Computed values

Within r²SCAN+U, CoLi2O4Si (Pna21) (remark: without LO-TO splitting) is found to have a top optical phonon of 1003 cm⁻¹.